Calculated properties

TiO₂(001) (anatase, hydroxylated, terminal OH at 4.7 nm⁻²), Ti atom (in Br2HOTi; bonded to O and 2 Br, and to 2 O of the surface) of the adsorbed product of the step O-TiBr3* + H2O → O-TiBr2(OH)* + HBr (earlier: TiBr4 binds at O-H and loses Br as HBr), coverage 0.78 × 10¹⁴ cm⁻² by HSE06 ΔSCF on r²SCAN+rVV10 geometries (remark: its lab check passed, but had no case like this; the real surface's full reconstruction is left out; its calibration, in a metal, may not carry over; the product may have lower forms; less sure for a transition metal in a compound) -> binding energy E_b of the titanium 2p3/2 level with respect to the vacuum level of the surface without adsorbates (calibrated to one measured line) 462.98 eV
clean TiN(100), surface Ti atom (bonded to 5 N, and to Cl and W of the adsorbate; level with the adsorbate-free surface's top heavy atom) beside reacted WCl6 (split into Cl4W (on N and Ti) and 2 × Cl (on Ti)), coverage 0.86 × 10¹⁴ cm⁻² by r²SCAN ΔSCF on r²SCAN+rVV10 geometries (remark: its lab check passed, but had no case like this; its calibration, in a metal, may not carry over; other products may be lower) -> E_B(Ti 2p3/2) (E_F = 0, calibrated to one experimental line) 454.83 eV
clean C54 TiSi₂(001) surface, surface Ti atom (bonded to 8 Si, and to N of the adsorbate; 0.2 Å above the adsorbate-free surface's top heavy atom; one of 2 alike) beside intact adsorbed ZrCp(NMe2)3, coverage 0.64 × 10¹⁴ cm⁻² by RPBE ΔSCF on r²SCAN+rVV10 geometries (remark: its lab check passed, but had no case like this; the thin slab distorts; the surface is metastable, as it has a lower form; its calibration, in a metal, may not carry over; at best metastable, as a reacted form is lower) -> E_B(Ti 2p3/2) (E_F = 0, calibrated to one experimental line) 454.11 eV
TiN(001)–amorphous SiO₂–TiN(001) junction with O added at an areal density of 1.7 nm⁻², Ti atom (bonded to 4 N at 1.94 to 2.14 Å and 1 O at 2.23 Å; 2.8 Å from the defect's centre; in the electrode's outer plane) at Al on N's site (2.0 Å into the amorphous SiO2 from the electrode's outer plane) in a stack by r²SCAN ΔSCF (remark: atoms' shifts narrowly missed their lab check; one small model of the interface; atoms move off their sites) -> Ti 2p3/2 core-electron binding energy (CEBE) from the Fermi level, with one-line calibration to experiment 455.08 eV, Ti 2p XPS peak shift on the binding-energy scale, measured from the mean position inside the defect-free electrode -0.01 eV